Simulation summary

Compound	Symmetry	System	Functional	Remark	Result
Y2CuZnAs2O2	P-4m2, #115	-	GGA-PBEsol	-	average volume per atom 16.3 Å³ per atom
La3ZnN3	P4/mmm, #123	-	DFT-LDA	doubtful: it includes the strain energy of another functional's geometry	E_f -1.29 eV/atom
BaRuIn3	Pm-3m, #221	-	GGA-PBEsol	-	bulk elastic modulus 68 GPa
TaPd2	Immm	+3.6% biaxial strain in the (001) plane, other dimensions held	GGA-PBEsol	-	mean Fermi velocity ⟨v_F⟩ 4.842 10⁵ m/s; E_strain 59.40 meV atom⁻¹; mean in-plane stress (negative in compression) 15.78 GPa
RbKNaP	F-43m, #216	-	GGA-PBEsol	-	hole eff. mass (directional harmonic avg.) 0.382 m0; G_H 4.66 GPa; Hill Young's modulus E_H 12.97 GPa; c11 32.27 GPa; c12 14.02 GPa
Al2PSb	Pmc21	at 6 GPa	HSE	-	theoretical energy gap 1.41 eV
Cu2HfP2	P-3m1, #164	-	vdW-DF3-opt2	doubtful: it includes the strain energy of another functional's geometry	E_f -0.63 eV/atom
Al4NPAs2	Amm2	on the lattice of Ga4NPAs2	PET-MAD-S 1.6 (machine-learned potential)	without LO-TO splitting	top zone-centre optical mode 541 cm-1
RbBa2TlI6	R3	-	HSE	-	theoretical energy gap 4.79 eV
Al5N2As3	R3m, #160	-	GGA-PBEsol	-	lowest zone-center optical phonon frequency (negative if imaginary) 49.11 cm-1
MnGeF6	P-1, #2	-	GGA-PBEsol	-	polycrystalline shear wave velocity 2.485 km s⁻¹; Debye temperature derived from elastic moduli 340.5 K
Sr2AgAuO4	C2/m, #12	(100)-plane biaxial strain: +1%, cell clamped out of plane	DD-RSH-CAM	-	theoretical smallest direct gap 2.468 eV